crystal & symmetry & system & method & remark & result \\
\hline
D03 Fe3Ga & - & Au at the Fe position (Au_Fe) (next to 4 Fe and 4 Ga), 1 of 24 replaced & r²SCAN & - & a 5.827 Å; avg. dopant–NN distance (8 neighbors) 2.606 Å; volumetric strain based on volume per atom 1.701 % \\
CoPt7Ni6 & C2/m & Pd at the Pt position (Pd_Pt) (site 1 of 4), 1 of 21 replaced & r²SCAN & - & a 8.153 Å; cell length b 3.829 Å; unit-cell edge length c 12.02 Å; avg. dopant–NN distance (12 neighbors) 2.658 Å; volumetric strain based on volume per atom 0.040 % \\
IrPtNi2Al4 & C2/m & - & r²SCAN & doubtful: the k-mesh, or the interpolation on it, may be too coarse & a 7.248 Å; cell length b 4.176 Å; unit-cell edge length c 7.279 Å \\
SnGeSeTe & Pm & - & r²SCAN+rVV10 & - & a 4.695 Å; cell length b 4.111 Å; unit-cell edge length c 11.51 Å; mass density 5.949 g/cm3; average nearest-neighbor distance 2.703 Å; average Se nearest-neighbor distance 2.576 Å \\
Y3Al & Pm-3m & - & r²SCAN & - & a 4.784 Å; mass density 4.453 g/cm3; average nearest-neighbor distance 3.383 Å; minimum interatomic distance 3.383 Å \\
Ga4Al2P3As3 & Pm & Se at the P position (Se_P) (site 1 of 3), 1 of 6 replaced & r²SCAN & - & a 6.863 Å; cell length b 3.956 Å; unit-cell edge length c 9.690 Å; avg. dopant–NN distance (4 neighbors) 2.548 Å; volumetric strain based on volume per atom 1.808 % \\
ScMnFe2C & P4/mmm & P at the C position (P_C), 1 of 8 replaced & PBEsol & - & a 3.844 Å; unit-cell edge length c 3.837 Å; avg. dopant–NN distance (6 neighbors) 2.067 Å; volumetric strain based on volume per atom 3.109 % \\
Mg3V2O8 & Cmce & Br at the O position (Br_O) (site 1 of 3), 1 of 16 replaced & r²SCAN & - & a 6.158 Å; cell length b 11.65 Å; unit-cell edge length c 8.561 Å; average distance from the dopant atom to the nearest neighboring atom 2.467 Å; volumetric strain based on volume per atom 7.417 % \\